{"compound": "α-cristobalite SiO2(101) with 4.9 single silanols per nm²", "system": "N atom (in C6H21HfN3O4Ta; bonded to 2 C and Hf; one of 3 alike) of the adsorbed product of the step Ta-O-H* + Hf(NMe2)4 → Ta-O-Hf(NMe2)3* + HNMe2 (earlier: TaCl5 binds at O-H and loses Cl as HCl, then H2O replaces the grafted group's Cl with OH, releasing HCl (four times)), coverage 0.61 per nm²", "method": "HSE06 ΔSCF on r2SCAN+rVV10 geometries", "remark": "not checked against measurements; the product may have lower forms", "core-level N 1s binding-energy shift (relative to N bonded to 2 C and Hf in gaseous Hf(NMe2)4) [eV]": 0.15}